Calculated properties

c-Si, divacancy (V_{Si}–V_{Si}), charge -1, spin 1/2, about Cs symmetry, nucleus: Si with 3 Si at 2.34 to 2.35 Å, 5.89 Å from the atom with the most spin
functional: hybrid DFT (HSE06)
remark: the ground state is unsure; may not be the lowest state of this charge; may be spin-contaminated; not the lowest state that a search found
spin density integrated over the atom's Voronoi cell: -0.466 electrons
s-orbital spin population in the atom's PAW sphere: -0.038 electrons
local p-channel spin population (PAW-sphere projection): -0.155 electrons
d-orbital spin population in the atom's PAW sphere: 0.002 electrons